Relaxed structures from a DFT study of these cases:
- SiH2I2 adsorbed on a full inhibitor layer of (dimethylamino)trimethylsilane (bound by SiMe3(NMe2) + H* → SiC3H9* + C2H7N; 2.8 per nm²) on amorphous SiO2 with 4.1 OH per nm²
- the reaction O-H* + SiH2I2 → O-SiH2I* + HI at a full inhibitor layer of (dimethylamino)trimethylsilane (bound by SiMe3(NMe2) + H* → SiC3H9* + C2H7N; 2.8 per nm²) on amorphous SiO2 with 4.1 OH per nm²
- the reaction O-H* + SiH2I2 → O-SiHI2* + H2 at a full inhibitor layer of (dimethylamino)trimethylsilane (bound by SiMe3(NMe2) + H* → SiC3H9* + C2H7N; 2.8 per nm²) on amorphous SiO2 with 4.1 OH per nm²
- the reaction O-[C3H9Si]* + SiH2I2 → O-SiH2I* + [C3H9Si]I at a full inhibitor layer of (dimethylamino)trimethylsilane (bound by SiMe3(NMe2) + H* → SiC3H9* + C2H7N; 2.8 per nm²) on amorphous SiO2 with 4.1 OH per nm²
- SiH2I2 adsorbed on a full inhibitor layer of (dimethylamino)trimethylsilane (bound by SiMe3(NMe2) + H* → SiC3H9* + C2H7N; 2.8 per nm²), less one molecule per cell, on amorphous SiO2 with 4.1 OH per nm²
- the reaction O-H* + SiH2I2 → O-SiH2I* + HI at a full inhibitor layer of (dimethylamino)trimethylsilane (bound by SiMe3(NMe2) + H* → SiC3H9* + C2H7N; 2.8 per nm²), less one molecule per cell, on amorphous SiO2 with 4.1 OH per nm²
- the reaction O-H* + SiH2I2 → O-SiHI2* + H2 at a full inhibitor layer of (dimethylamino)trimethylsilane (bound by SiMe3(NMe2) + H* → SiC3H9* + C2H7N; 2.8 per nm²), less one molecule per cell, on amorphous SiO2 with 4.1 OH per nm²
- the reaction O-[C3H9Si]* + SiH2I2 → O-SiH2I* + [C3H9Si]I at a full inhibitor layer of (dimethylamino)trimethylsilane (bound by SiMe3(NMe2) + H* → SiC3H9* + C2H7N; 2.8 per nm²), less one molecule per cell, on amorphous SiO2 with 4.1 OH per nm²

They can include metastable forms and reference structures, such as a clean host or a free molecule. Learned potentials proposed many of the starting structures, and made any amorphous part.

A slab (C12H46I2O60Si34), relaxed in r2SCAN+rVV10 with the first 34 atoms held:
154
Lattice="12.0481 0 0 -0.1842 12.0409 0 0 0 37.5" pbc="T T F"
H 6.495 8.504 6
H 1.397 2.37 6.221
H 5.891 4.253 6.189
H 11.44 11.547 6.235
O 0.269 11.591 6.618
O 0.771 2.226 6.933
O 8.161 3.645 7.092
H 10.633 4.226 7.212
Si 6.606 3.958 7.436
Si 6.571 8.685 7.449
Si 0.771 0.764 7.654
O 7.192 10.182 7.743
H 2.94 4.14 7.884
Si 9.444 3.98 8.027
O 5.941 2.668 8.148
O 7.549 7.546 8.092
O 5.076 8.57 8.086
O 2.237 0.405 8.21
O 6.488 5.182 8.481
O 9.145 0.083 8.704
O 11.695 0.874 8.784
O 9.067 5.368 8.81
O 3.884 10.753 8.875
O 9.703 2.679 8.951
Si 7.654 6.183 8.968
Si 7.948 10.878 9.001
Si 3.326 0.06 9.347
Si 10.2 1.178 9.301
Si 4.285 9.267 9.312
O 8.806 9.659 9.647
O 2.968 8.441 9.835
O 6.863 11.426 10.101
O 5.329 9.28 10.562
O 2.308 11.819 10.685
Si 3.008 4.298 9.328
O 3.026 5.894 9.454
O 4.472 1.161 9.662
Si 5.357 2.517 9.658
O 4.371 3.74 9.991
O 1.791 3.606 10.15
O 7.293 6.462 10.511
Si 2.856 7.018 10.571
O 6.544 2.644 10.762
O 10.334 1.1 10.909
Si 9.208 9.492 11.215
O 1.414 6.769 11.272
O 10.679 10.048 11.51
O 11.746 3.253 11.584
O 4.143 7.031 11.576
Si 1.314 3.314 11.674
O 9.021 7.972 11.701
Si 7.106 11.481 11.719
O 9.045 3.179 11.77
Si 10.451 2.358 11.939
Si 7.689 7.08 11.937
Si 4.983 8.394 11.913
Si 7.597 2.465 11.977
Si 1.997 0.296 12.126
O 7.896 0.881 12.072
O 8.19 10.369 12.098
O 1.997 1.928 12.21
O 0.302 11.865 12.37
O 6.422 7.954 12.526
O 1.736 4.569 12.643
Si 1.19 6.107 12.745
Si 11.39 10.66 12.828
O 5.899 11.233 12.775
O 4.011 9.243 12.879
O 8.023 5.946 13.019
O 2.736 11.596 13.236
O 10.683 1.852 13.447
O 7.052 2.87 13.45
O 11.738 6.084 13.36
O 0.233 9.416 13.361
O 1.945 7.203 13.695
Si 3.358 10.273 13.943
O 10.34 11.31 13.902
Si 1.142 8.487 14.333
Si 5.907 11.334 14.42
Si 10.189 0.759 14.532
Si 8.366 6.12 14.605
O 9.731 6.991 14.75
O 6.061 0.854 14.818
O 8.633 1.13 14.827
Si 7.239 1.952 14.791
H 4.169 3.32 14.826
H 5.009 4.877 14.813
H 6.661 7.539 14.757
Si 11.267 6.526 14.875
O 2.294 9.477 14.872
H 1.931 0.964 15
O 4.501 10.752 14.955
O 7.087 10.514 15.13
O 8.704 4.744 15.339
O 7.124 6.898 15.308
O 0.105 7.819 15.377
C 4.509 4.148 15.455
H 1.324 2.51 15.59
H 8.029 4.144 15.703
O 10.931 0.9 15.942
C 1.639 1.509 15.899
H 3.62 4.627 15.875
O 11.528 5.341 15.916
H 0.009 10.311 16.046
O 7.014 2.899 16.085
H 9.817 10.149 16.3
H 9.162 8.524 16.412
H 2.533 1.608 16.516
Si 0.273 0.633 16.807
Si 5.634 3.557 16.813
C 9.113 9.521 16.846
Si 7.417 10.243 16.757
C 0.374 10.839 16.926
H 1.438 10.622 17.028
H 6.161 8.117 17.058
H 4.587 1.354 17.286
H 5.11 9.53 17.252
H 8.376 0.49 17.385
H 10.227 3.053 17.409
H 6.772 5.701 17.356
H 1.553 3.819 17.52
C 6.103 9.127 17.462
H 6.626 0.337 17.581
Si 11.513 5.183 17.571
C 7.391 11.856 17.692
H 1.881 5.529 17.803
H 2.642 8.557 17.844
H -0.154 10.424 17.787
C 4.82 2.253 17.859
H 9.225 4.421 17.877
C 6.233 4.93 17.907
H 9.449 9.465 17.884
C 10.197 3.951 18.028
H 11.704 7.633 17.982
C 1.204 4.705 18.051
H 10.046 7.078 18.206
H 3.885 2.645 18.271
H 5.378 5.412 18.39
C 11.093 6.815 18.37
C 0.063 1.245 18.55
H 6.213 9.062 18.548
H 5.46 1.969 18.697
H 0.119 2.325 18.659
H 6.88 4.541 18.697
H 7.52 11.643 18.758
H 11.154 0.91 18.96
H 10.269 3.651 19.076
H 1.297 4.52 19.124
H 0.856 0.803 19.16
Si 2.513 8.912 19.271
H 11.25 6.752 19.451
I 3.483 11.124 19.624
H 1.107 8.962 19.712
I 3.655 7.204 20.59

A slab (C12H46I2O60Si34), relaxed in r2SCAN+rVV10 with the first 34 atoms held:
154
Lattice="12.0481 0 0 -0.1842 12.0409 0 0 0 37.5" pbc="T T F"
H 6.495 8.504 6
H 1.397 2.37 6.221
H 5.891 4.253 6.189
H 11.44 11.547 6.235
O 0.269 11.591 6.618
O 0.771 2.226 6.933
O 8.161 3.645 7.092
H 10.633 4.226 7.212
Si 6.606 3.958 7.436
Si 6.571 8.685 7.449
Si 0.771 0.764 7.654
O 7.192 10.182 7.743
H 2.94 4.14 7.884
Si 9.444 3.98 8.027
O 5.941 2.668 8.148
O 7.549 7.546 8.092
O 5.076 8.57 8.086
O 2.237 0.405 8.21
O 6.488 5.182 8.481
O 9.145 0.083 8.704
O 11.695 0.874 8.784
O 9.067 5.368 8.81
O 3.884 10.753 8.875
O 9.703 2.679 8.951
Si 7.654 6.183 8.968
Si 7.948 10.878 9.001
Si 3.326 0.06 9.347
Si 10.2 1.178 9.301
Si 4.285 9.267 9.312
O 8.806 9.659 9.647
O 2.968 8.441 9.835
O 6.863 11.426 10.101
O 5.329 9.28 10.562
O 2.308 11.819 10.685
Si 3.006 4.3 9.327
O 3.011 5.895 9.46
O 4.468 1.164 9.662
Si 5.352 2.52 9.654
O 4.371 3.746 9.988
O 1.795 3.593 10.142
O 7.296 6.456 10.514
Si 2.844 7.02 10.576
O 6.542 2.646 10.75
O 10.332 1.101 10.909
Si 9.21 9.498 11.218
O 1.399 6.768 11.278
O 10.68 10.045 11.539
O 11.746 3.259 11.562
O 4.135 7.031 11.578
O 9.04 3.194 11.744
Si 1.313 3.308 11.666
O 9.02 7.976 11.698
Si 7.108 11.489 11.719
Si 10.446 2.375 11.921
Si 7.69 7.084 11.936
Si 4.982 8.392 11.909
Si 7.596 2.477 11.961
Si 1.998 0.287 12.133
O 7.895 0.893 12.067
O 8.193 10.378 12.098
O 1.993 1.922 12.209
O 0.301 11.864 12.379
O 6.422 7.958 12.52
O 1.731 4.564 12.635
Si 1.178 6.099 12.751
O 5.904 11.241 12.777
O 4.019 9.253 12.867
Si 11.38 10.672 12.858
O 8.027 5.967 13.035
O 2.726 11.59 13.257
O 10.67 1.89 13.434
O 7.043 2.897 13.425
O 11.738 6.06 13.4
O 0.222 9.436 13.42
O 1.935 7.197 13.689
Si 3.371 10.265 13.948
O 10.331 11.355 13.914
Si 1.147 8.477 14.351
Si 5.914 11.356 14.421
Si 10.17 0.809 14.527
H 4.216 3.497 14.634
Si 8.359 6.181 14.618
H 5.103 5.024 14.732
O 6.039 0.882 14.796
O 8.612 1.17 14.818
H 1.596 1.959 14.774
Si 7.213 1.985 14.771
O 9.736 7.038 14.757
H 6.684 7.644 14.76
Si 11.259 6.531 14.905
O 2.339 9.425 14.871
O 4.519 10.745 14.957
O 7.117 10.577 15.138
C 4.54 4.289 15.315
O 7.125 6.982 15.305
O 8.67 4.814 15.38
O 0.127 7.804 15.409
H 0.803 11.111 15.434
H 0.813 3.263 15.663
H 7.985 4.197 15.695
H 3.64 4.783 15.693
C 1.353 2.32 15.778
O 10.904 1 15.936
O 11.449 5.352 15.971
O 6.966 2.946 16.051
H 9.468 8.94 16.191
H 2.299 2.524 16.281
H 9.962 10.611 16.474
C 0.887 11.404 16.479
Si 0.339 1.048 16.679
Si 5.564 3.625 16.717
H 1.946 11.375 16.74
C 9.292 9.819 16.812
Si 7.529 10.376 16.757
H 4.375 1.463 17.071
H 0.361 10.652 17.073
H 6.506 8.143 17.175
H 5.318 9.45 17.287
H 8.265 0.7 17.372
H 10.105 3.022 17.363
H 6.748 5.708 17.365
C 6.346 9.161 17.526
H 6.539 0.362 17.584
Si 11.231 5.24 17.62
H 2.916 8.68 17.632
C 4.659 2.32 17.685
C 7.357 11.986 17.683
H 9.566 9.57 17.841
H 1.361 4.063 17.933
H 8.997 4.292 17.863
C 6.139 4.958 17.87
H 9.553 7.045 17.893
C 10.002 3.896 18.007
H 11.19 7.698 18.01
H 3.749 2.746 18.118
H 1.52 5.811 18.082
C 0.882 4.958 18.333
H 5.273 5.476 18.292
C 10.557 6.848 18.276
C 0.133 1.362 18.499
H 5.276 1.96 18.512
H 6.449 9.175 18.614
H 6.71 4.54 18.703
H 7.518 11.787 18.747
H 11.974 2.392 18.772
H 11.376 0.736 18.895
H 1.058 1.059 19.001
H 10.087 3.57 19.047
Si 2.609 8.982 19.044
H 1.155 9.003 19.301
H 0.861 4.875 19.422
H 10.491 6.804 19.367
I 3.519 11.175 19.602
I 3.608 7.261 20.457

A slab (C12H44O60Si33), relaxed in r2SCAN+rVV10 with the first 34 atoms held:
149
Lattice="12.0481 0 0 -0.1842 12.0409 0 0 0 27.5" pbc="T T F"
H 6.495 8.504 6
H 1.397 2.37 6.221
H 5.891 4.253 6.189
H 11.44 11.547 6.235
O 0.269 11.591 6.618
O 0.771 2.226 6.933
O 8.161 3.645 7.092
H 10.633 4.226 7.212
Si 6.606 3.958 7.436
Si 6.571 8.685 7.449
Si 0.771 0.764 7.654
O 7.192 10.182 7.743
H 2.94 4.14 7.884
Si 9.444 3.98 8.027
O 5.941 2.668 8.148
O 7.549 7.546 8.092
O 5.076 8.57 8.086
O 2.237 0.405 8.21
O 6.488 5.182 8.481
O 9.145 0.083 8.704
O 11.695 0.874 8.784
O 9.067 5.368 8.81
O 3.884 10.753 8.875
O 9.703 2.679 8.951
Si 7.654 6.183 8.968
Si 7.948 10.878 9
Si 3.326 0.06 9.347
Si 10.2 1.178 9.301
Si 4.285 9.267 9.312
O 8.806 9.659 9.647
O 2.968 8.441 9.835
O 6.863 11.426 10.101
O 5.329 9.28 10.562
O 2.308 11.819 10.685
Si 3.008 4.298 9.329
O 3.026 5.895 9.454
O 4.472 1.161 9.663
Si 5.357 2.517 9.658
O 4.372 3.741 9.991
O 1.793 3.604 10.151
O 7.296 6.459 10.514
Si 2.856 7.018 10.57
O 6.546 2.644 10.76
O 10.334 1.097 10.91
Si 9.209 9.49 11.215
O 1.413 6.768 11.272
O 10.681 10.045 11.509
O 11.748 3.25 11.583
O 4.143 7.03 11.576
Si 1.316 3.313 11.675
O 9.019 7.971 11.704
Si 7.107 11.48 11.718
O 9.048 3.178 11.771
Si 10.454 2.356 11.94
Si 7.686 7.08 11.94
Si 4.98 8.395 11.912
Si 7.599 2.467 11.974
Si 1.998 0.294 12.127
O 7.893 0.882 12.075
O 8.194 10.371 12.097
O 1.997 1.927 12.212
O 0.304 11.861 12.374
O 6.42 7.961 12.524
O 1.734 4.569 12.644
Si 1.187 6.108 12.745
Si 11.388 10.658 12.829
O 5.9 11.225 12.772
O 4.006 9.241 12.877
O 8.004 5.954 13.036
O 2.741 11.598 13.236
O 10.687 1.851 13.449
O 7.054 2.879 13.445
O 11.733 6.084 13.357
O 0.225 9.413 13.368
O 1.942 7.203 13.694
Si 3.358 10.271 13.943
O 10.335 11.31 13.899
Si 1.139 8.484 14.337
Si 5.909 11.336 14.415
Si 10.187 0.759 14.532
Si 8.342 6.15 14.622
O 9.725 6.995 14.748
O 6.058 0.858 14.803
O 8.635 1.143 14.826
Si 7.236 1.957 14.784
H 4.152 3.173 14.766
H 4.904 4.774 14.789
H 6.669 7.608 14.751
Si 11.259 6.524 14.872
O 2.291 9.478 14.87
H 1.896 0.946 14.959
O 4.508 10.744 14.953
O 7.1 10.539 15.134
O 7.114 6.964 15.314
C 4.429 4.011 15.412
O 8.65 4.785 15.387
O 0.102 7.812 15.378
H 1.298 2.491 15.559
H 7.967 4.177 15.724
H 3.505 4.437 15.812
O 10.927 0.886 15.947
C 1.626 1.493 15.864
O 11.509 5.333 15.908
H 0.066 10.3 16.045
O 6.986 2.898 16.08
H 9.818 9.953 16.204
H 2.537 1.599 16.454
H 9.029 8.413 16.504
Si 0.278 0.619 16.8
Si 5.561 3.479 16.787
C 9.089 9.446 16.838
Si 7.453 10.295 16.759
C 0.365 10.829 16.949
H 5.932 8.347 17.007
H 1.412 10.591 17.147
H 4.623 1.223 17.266
H 6.522 5.71 17.297
H 8.639 0.458 17.368
H 10.223 3.027 17.385
H 6.881 0.506 17.528
H 1.544 3.803 17.501
C 6.082 9.294 17.527
H 5.137 9.842 17.521
Si 11.499 5.162 17.562
C 7.578 11.921 17.664
C 4.811 2.136 17.835
H 1.863 5.516 17.783
H 11.811 10.424 17.765
H 9.215 4.385 17.875
C 6.072 4.897 17.869
H 9.47 9.457 17.863
C 10.192 3.919 18.014
C 1.193 4.688 18.034
H 11.736 7.592 18.065
H 3.856 2.486 18.241
H 10.049 7.077 18.159
H 5.196 5.302 18.383
C 11.076 6.781 18.381
C 0.098 1.247 18.542
H 0.141 2.327 18.644
H 6.782 4.57 18.633
H 6.332 9.064 18.567
H 5.455 1.889 18.681
H 7.662 11.708 18.735
H 11.206 0.9 18.978
H 0.912 0.819 19.136
H 10.274 3.608 19.058
H 1.288 4.498 19.106
H 11.16 6.677 19.466

A slab (C12H44O60Si33), relaxed in r2SCAN+rVV10 with the first 34 atoms held:
149
Lattice="12.0481 0 0 -0.1842 12.0409 0 0 0 27.5" pbc="T T F"
H 6.495 8.504 6
H 1.397 2.37 6.221
H 5.891 4.253 6.189
H 11.44 11.547 6.235
O 0.269 11.591 6.618
O 0.771 2.226 6.933
O 8.161 3.645 7.092
H 10.633 4.226 7.212
Si 6.606 3.958 7.436
Si 6.571 8.685 7.449
Si 0.771 0.764 7.654
O 7.192 10.182 7.743
H 2.94 4.14 7.884
Si 9.444 3.98 8.027
O 5.941 2.668 8.148
O 7.549 7.546 8.092
O 5.076 8.57 8.086
O 2.237 0.405 8.21
O 6.488 5.182 8.481
O 9.145 0.083 8.704
O 11.695 0.874 8.784
O 9.067 5.368 8.81
O 3.884 10.753 8.875
O 9.703 2.679 8.951
Si 7.654 6.183 8.968
Si 7.948 10.878 9
Si 3.326 0.06 9.347
Si 10.2 1.178 9.301
Si 4.285 9.267 9.312
O 8.806 9.659 9.647
O 2.968 8.441 9.835
O 6.863 11.426 10.101
O 5.329 9.28 10.562
O 2.308 11.819 10.685
Si 3.009 4.297 9.328
O 3.026 5.894 9.453
O 4.472 1.161 9.663
Si 5.358 2.517 9.658
O 4.372 3.741 9.991
O 1.794 3.604 10.15
O 7.295 6.457 10.514
Si 2.856 7.017 10.57
O 6.545 2.643 10.762
O 10.334 1.098 10.91
Si 9.208 9.489 11.215
O 1.412 6.767 11.27
O 10.68 10.044 11.511
O 11.748 3.251 11.582
O 4.142 7.03 11.576
Si 1.315 3.312 11.675
O 9.018 7.97 11.703
Si 7.107 11.48 11.719
O 9.048 3.178 11.77
Si 10.454 2.356 11.94
Si 7.684 7.08 11.94
Si 4.98 8.395 11.912
Si 7.599 2.466 11.976
Si 1.997 0.293 12.127
O 7.893 0.881 12.076
O 8.192 10.37 12.097
O 1.995 1.926 12.212
O 0.304 11.859 12.374
O 6.42 7.962 12.523
O 1.735 4.568 12.643
Si 1.187 6.107 12.743
Si 11.387 10.656 12.831
O 5.9 11.227 12.773
O 4.007 9.242 12.877
O 8.002 5.955 13.037
O 2.739 11.597 13.236
O 10.688 1.852 13.449
O 7.056 2.878 13.447
O 11.734 6.083 13.355
O 0.222 9.41 13.373
O 1.942 7.202 13.692
Si 3.357 10.271 13.944
O 10.335 11.311 13.9
Si 1.139 8.481 14.338
Si 5.908 11.336 14.417
Si 10.191 0.759 14.534
Si 8.339 6.161 14.622
O 9.726 7.001 14.744
H 6.679 7.635 14.747
O 6.061 0.858 14.806
O 8.638 1.143 14.83
Si 7.239 1.957 14.787
H 4.144 3.203 14.784
H 4.934 4.785 14.786
H 1.851 0.979 14.92
Si 11.257 6.522 14.869
O 2.29 9.477 14.869
O 4.505 10.747 14.953
O 7.096 10.537 15.137
O 7.117 6.986 15.309
C 4.445 4.04 15.42
O 8.642 4.801 15.397
O 0.106 7.804 15.38
H 1.336 2.512 15.615
H 7.961 4.184 15.721
H 3.534 4.492 15.821
O 10.935 0.887 15.946
C 1.635 1.489 15.86
O 11.497 5.325 15.903
O 6.99 2.899 16.081
H 0.052 10.293 16.052
H 9.831 10.059 16.254
H 2.569 1.53 16.422
H 9.092 8.478 16.441
Si 0.287 0.617 16.797
Si 5.573 3.494 16.792
C 9.107 9.49 16.839
Si 7.451 10.299 16.764
C 0.374 10.825 16.946
H 6.015 8.294 17.07
H 1.424 10.587 17.121
H 4.62 1.246 17.275
H 6.575 5.707 17.305
H 8.586 0.487 17.366
H 10.237 2.991 17.369
H 5.13 9.78 17.447
H 6.829 0.488 17.543
H 1.542 3.855 17.517
C 6.096 9.278 17.532
Si 11.463 5.156 17.556
C 7.544 11.927 17.669
C 4.807 2.161 17.841
H 1.814 5.573 17.819
H 11.839 10.425 17.778
H 9.197 4.324 17.857
C 6.104 4.905 17.875
H 9.464 9.453 17.871
C 10.183 3.881 17.998
H 11.617 7.596 18.044
C 1.162 4.726 18.054
H 9.947 7.025 18.129
H 3.851 2.518 18.235
H 5.232 5.329 18.381
C 10.983 6.766 18.361
C 0.117 1.246 18.538
H 0.173 2.326 18.64
H 6.801 4.565 18.645
H 6.305 9.131 18.595
H 5.442 1.913 18.694
H 7.643 11.716 18.739
H 11.222 0.911 18.977
H 10.269 3.571 19.042
H 0.927 0.809 19.131
H 1.247 4.528 19.125
H 11.061 6.674 19.448

A slab (C12H46I2O60Si34), relaxed in r2SCAN+rVV10 with the first 34 atoms held:
154
Lattice="12.0481 0 0 -0.1842 12.0409 0 0 0 37.5" pbc="T T F"
H 6.495 8.504 6
H 1.397 2.37 6.221
H 5.891 4.253 6.189
H 11.44 11.547 6.235
O 0.269 11.591 6.618
O 0.771 2.226 6.933
O 8.161 3.645 7.092
H 10.633 4.226 7.212
Si 6.606 3.958 7.436
Si 6.571 8.685 7.449
Si 0.771 0.764 7.654
O 7.192 10.182 7.743
H 2.94 4.14 7.884
Si 9.444 3.98 8.027
O 5.941 2.668 8.148
O 7.549 7.546 8.092
O 5.076 8.57 8.086
O 2.237 0.405 8.21
O 6.488 5.182 8.481
O 9.145 0.083 8.704
O 11.695 0.874 8.784
O 9.067 5.368 8.81
O 3.884 10.753 8.875
O 9.703 2.679 8.951
Si 7.654 6.183 8.968
Si 7.948 10.878 9.001
Si 3.326 0.06 9.347
Si 10.2 1.178 9.301
Si 4.285 9.267 9.312
O 8.806 9.659 9.647
O 2.968 8.441 9.835
O 6.863 11.426 10.101
O 5.329 9.28 10.562
O 2.308 11.819 10.685
Si 3.003 4.302 9.329
O 2.999 5.897 9.468
O 4.469 1.166 9.664
Si 5.354 2.522 9.658
O 4.371 3.751 9.984
O 1.794 3.602 10.151
O 7.314 6.457 10.517
Si 2.844 7.025 10.583
O 6.533 2.655 10.77
O 10.324 1.097 10.906
Si 9.225 9.484 11.208
O 1.406 6.794 11.302
O 11.732 3.269 11.544
O 10.702 10.035 11.479
O 4.14 7.034 11.577
Si 1.299 3.32 11.67
O 9.035 7.968 11.718
Si 7.118 11.469 11.723
O 9.035 3.179 11.769
Si 10.448 2.367 11.92
Si 7.697 7.082 11.945
Si 4.982 8.397 11.911
Si 7.587 2.466 11.981
Si 2.002 0.305 12.125
O 7.877 0.881 12.066
O 8.226 10.378 12.093
O 1.983 1.937 12.215
O 0.31 11.863 12.351
O 6.431 7.965 12.502
O 1.698 4.577 12.648
Si 1.155 6.115 12.765
Si 11.412 10.647 12.797
O 5.945 11.175 12.808
O 3.999 9.234 12.883
O 7.989 5.94 13.037
O 2.747 11.606 13.231
O 0.257 9.404 13.319
O 10.725 1.851 13.411
O 11.692 6.1 13.368
O 7.053 2.857 13.463
O 1.914 7.189 13.739
Si 3.352 10.276 13.943
O 10.371 11.288 13.882
H 4.887 6.352 14.142
Si 1.119 8.493 14.345
Si 10.254 0.75 14.492
Si 5.932 11.317 14.45
Si 8.383 5.888 14.611
O 6.097 0.845 14.804
O 8.691 1.082 14.772
Si 7.304 1.913 14.778
Si 11.239 6.515 14.899
O 9.657 6.872 14.853
O 2.268 9.499 14.876
H 5.758 8.492 15.049
O 4.505 10.751 14.95
O 8.87 4.434 15.076
H 4.742 4.274 15.159
Si 5.609 7.048 15.221
H 4.197 2.607 15.297
O 7.103 10.564 15.251
H 2.122 0.356 15.39
O 0.022 7.858 15.353
O 7.074 6.366 15.47
H 8.31 3.957 15.716
O 11.054 0.938 15.862
H 1.736 2.005 15.853
C 4.438 3.506 15.872
O 11.613 5.354 15.934
O 7.154 2.77 16.145
H 11.581 10.17 16.052
C 1.806 0.981 16.226
H 3.524 3.842 16.363
H 9.466 9.012 16.4
Si 0.178 0.398 16.908
H 8.13 7.979 16.912
Si 7.444 10.37 16.882
H 2.598 0.943 16.978
C -0.101 10.584 16.992
Si 5.78 3.066 17.082
I 4.072 6.908 17.148
C 8.61 8.944 17.073
H 9.434 0.016 17.222
H 4.986 10.033 17.231
H 0.874 10.141 17.199
H 5.034 0.709 17.369
H 7.862 0.749 17.486
H 10.032 3.257 17.467
H 1.32 3.393 17.492
Si 11.62 5.165 17.586
C 8.254 11.874 17.614
H 2.001 4.983 17.833
H 11.262 10.252 17.775
H 9.215 4.771 17.874
H 6.74 5.238 17.855
C 5.877 10.06 17.858
C 5.252 1.552 18.026
C 1.162 4.318 18.046
C 10.114 4.176 18.052
H 0.388 7.441 18.143
H 10.677 7.399 18.098
H 8.986 8.961 18.101
C 6.347 4.332 18.316
C 11.563 6.837 18.401
H 5.939 9.106 18.384
C 11.889 1.074 18.607
H 4.333 1.792 18.571
H 5.732 10.839 18.608
H 11.857 2.159 18.653
H 8.342 11.689 18.691
H 5.993 1.239 18.764
H 3.281 9.24 18.777
H 7.143 3.881 18.916
H 10.943 0.69 18.994
H 5.54 4.622 18.991
H 10.126 3.908 19.112
H 1.188 4.082 19.113
H 0.636 0.731 19.277
H 11.536 6.734 19.49
I 2.564 9.954 20.044

A slab (C12H45IO60Si34), relaxed in r2SCAN+rVV10 with the first 34 atoms held:
152
Lattice="12.0481 0 0 -0.1842 12.0409 0 0 0 37.5" pbc="T T F"
H 6.495 8.504 6
H 1.397 2.37 6.221
H 5.891 4.253 6.189
H 11.44 11.547 6.235
O 0.269 11.591 6.618
O 0.771 2.226 6.933
O 8.161 3.645 7.092
H 10.633 4.226 7.212
Si 6.606 3.958 7.436
Si 6.571 8.685 7.449
Si 0.771 0.764 7.654
O 7.192 10.182 7.743
H 2.94 4.14 7.884
Si 9.444 3.98 8.027
O 5.941 2.668 8.148
O 7.549 7.546 8.092
O 5.076 8.57 8.086
O 2.237 0.405 8.21
O 6.488 5.182 8.481
O 9.145 0.083 8.704
O 11.695 0.874 8.784
O 9.067 5.368 8.81
O 3.884 10.753 8.875
O 9.703 2.679 8.951
Si 7.654 6.183 8.968
Si 7.948 10.878 9.001
Si 3.326 0.06 9.347
Si 10.2 1.178 9.301
Si 4.285 9.267 9.312
O 8.806 9.659 9.647
O 2.968 8.441 9.835
O 6.863 11.426 10.101
O 5.329 9.28 10.562
O 2.308 11.819 10.685
Si 3.003 4.302 9.329
O 3.001 5.897 9.468
O 4.469 1.165 9.664
Si 5.354 2.522 9.658
O 4.37 3.75 9.985
O 1.793 3.604 10.152
O 7.316 6.457 10.517
Si 2.846 7.025 10.584
O 6.534 2.657 10.768
O 10.325 1.096 10.906
Si 9.226 9.485 11.207
O 1.408 6.792 11.302
O 11.734 3.266 11.55
O 10.703 10.037 11.474
O 4.142 7.034 11.577
Si 1.3 3.32 11.672
O 9.038 7.968 11.718
Si 7.118 11.468 11.723
O 9.038 3.177 11.771
Si 10.449 2.364 11.923
Si 7.7 7.082 11.945
Si 4.984 8.398 11.912
Si 7.588 2.466 11.979
Si 2.004 0.306 12.125
O 7.876 0.882 12.064
O 8.228 10.379 12.093
O 1.986 1.938 12.215
O 0.311 11.866 12.352
O 6.435 7.967 12.499
O 1.698 4.577 12.65
Si 1.157 6.116 12.766
Si 11.415 10.645 12.792
O 5.949 11.175 12.814
O 4.002 9.235 12.885
O 7.992 5.94 13.035
O 2.75 11.608 13.231
O 0.265 9.402 13.306
O 10.724 1.844 13.414
O 11.693 6.103 13.367
O 7.054 2.859 13.461
O 1.916 7.187 13.742
Si 3.354 10.278 13.944
O 10.374 11.28 13.882
H 4.897 6.358 14.142
Si 1.122 8.495 14.34
Si 10.249 0.74 14.491
Si 5.93 11.321 14.456
Si 8.387 5.885 14.61
O 6.091 0.851 14.803
O 8.685 1.075 14.766
Si 7.303 1.913 14.775
Si 11.239 6.524 14.896
O 9.656 6.874 14.854
O 2.267 9.504 14.873
H 5.784 8.486 15.044
O 4.503 10.754 14.953
H 4.76 4.29 15.142
O 8.883 4.43 15.067
Si 5.616 7.045 15.229
H 4.207 2.626 15.282
O 0.018 7.872 15.347
O 7.098 10.576 15.268
H 2.11 0.419 15.358
O 7.08 6.352 15.473
H 8.327 3.954 15.71
H 1.677 2.064 15.791
O 11.038 0.921 15.868
C 4.45 3.525 15.856
O 11.621 5.368 15.935
O 7.162 2.772 16.142
H 11.712 10.163 16.105
C 1.788 1.052 16.186
H 3.537 3.868 16.343
H 9.46 9.044 16.407
Si 0.189 0.435 16.906
H 2.597 1.059 16.92
H 8.136 7.99 16.909
Si 7.43 10.379 16.901
C -0.032 10.623 17.045
Si 5.786 3.082 17.071
C 8.606 8.958 17.081
H 9.43 0.016 17.243
I 4.094 6.926 17.154
H 4.972 9.995 17.264
H 0.946 10.216 17.312
H 5.02 0.732 17.361
H 7.862 0.76 17.497
H 10.011 3.306 17.482
H 1.325 3.416 17.497
Si 11.629 5.192 17.587
C 8.246 11.881 17.632
H 2.008 5.004 17.839
H 11.299 10.296 17.802
H 9.222 4.835 17.88
H 6.754 5.248 17.853
C 5.867 10.072 17.882
C 5.244 1.575 18.017
C 10.111 4.226 18.062
C 1.167 4.341 18.051
H 10.707 7.44 18.079
H 0.419 7.46 18.134
H 8.983 8.967 18.109
C 6.36 4.34 18.309
C 11.585 6.87 18.392
H 5.951 9.141 18.444
C 11.895 1.129 18.598
H 4.326 1.827 18.559
H 11.81 2.212 18.623
H 5.706 10.877 18.601
H 8.329 11.701 18.71
H 5.981 1.258 18.756
H 7.155 3.883 18.905
H 10.971 0.708 19
H 5.554 4.629 18.987
H 10.118 3.964 19.124
H 1.191 4.104 19.118
H 0.661 0.841 19.27
H 11.547 6.77 19.481
